{"formula": "Cu", "sg": "Fm-3m", "case": "Re on Cu's site at the 1/2⟨110⟩ edge dislocation, Burgers vector 1/2⟨110⟩, line along ⟨112⟩, glide plane (111), one defect per 8.7 Å of line", "xc": "DFT-PBEsol", "remark": "the same calculation in r2SCAN missed its lab check", "dislocation binding energy Eb (Eb > 0 means attraction) [eV]": 0.11}
{"formula": "gas-phase dissociative electron attachment e⁻ + GeCl3(NEt2) → GeCl3 + NEt2⁻", "xc": "r²SCAN-D4//ωB97X-D3(BJ)", "remark": "not checked against measurements", "thermochemical threshold at 0 K [eV]": 2.11}
{"formula": "gas-phase reaction AlH2I → AlH + HI", "xc": "ωB97M(2)//ωB97M-V", "remark": "not checked against measurements", "ΔH‡ (298 K), one step [kJ/mol]": 264.5}
{"formula": "α-trisilicon tetranitride", "sg": "No. 159", "case": "Si-site Be (Be(Si)), on the 6c site with 4 N neighbours at a mean 1.73 Å", "xc": "DFT-HSE06", "closest beryllium–nitrogen distance, charge state 0 [angstrom]": 1.68, "beryllium displacement from the lattice site in the 0 charge state [angstrom]": 0.07, "closest beryllium–nitrogen distance, charge state -1 [angstrom]": 1.70, "beryllium displacement from the lattice site in the -1 charge state [angstrom]": 0.07}
{"formula": "adlayer of TaCp on Al-terminated Al3Ta(110)", "case": "1.86 nm² cell", "xc": "RPBE//rev-vdW-DF2", "remark": "not checked against measurements; lies above a mixture of thinner and denser layers in rev-vdW-DF2; the program warned about an electronic state", "average formation energy per adsorbate at a coverage of 3.2 nm⁻², relative to bulk Ta and gas-phase CH4 and H2 [eV]": 6.32}
{"formula": "first transition state in the aqueous oxidation of the Si-Si bond of Si(AsH2)(SiH3)(OH)-SiH3 (a cluster model of silicon with arsenic) by H2O2", "case": "3 further explicit waters, etchant at 1 mol/L, multistep oxidation; at this point: Si-O forms and H transfer", "xc": "B3LYP-D4/C-PCM", "Si–Si distance to the leaving group [angstrom]": 2.358, "magnitude of the imaginary wavenumber [cm-1]": 430, "length of the partially formed Si-O bond [angstrom]": 2.002, "angle between the forming bond and the leaving-group bond [degrees]": 86}
{"formula": "the reaction SiCl2CH2CHCH2* → SiClCH2CHCH2* + Cl* on Ni-terminated δ-Ni2Si(100) (axes b < a < c)", "xc": "RPBE//rev-vdW-DF2", "remark": "not checked against measurements", "ΔrE for separately adsorbed species [eV]": 0.11}
{"formula": "isolated system of one neutral silver atom and one neutral antimony atom", "case": "lowest electronic state found", "xc": "scalar-relativistic r²SCAN", "splitting between the two lowest-energy electron configurations found (R = 1.5 Å) [eV]": 0.88}